DFT results

crystal & system & theory & remark & transition level above valence band of bixbyite In2O3 (+3/+1) [eV] \\
\hline
H-decorated Al_In defect in the near-interface region of a-Al₂O₃ on bixbyite In₂O₃(001) & at a depth of 6.6 Å from interface 1 in bixbyite In₂O₃ & r2SCAN & one site in one model; one charge is only metastable; its depth differs with its charge; the same calculation in HSE06 missed its lab check & -0.04 \\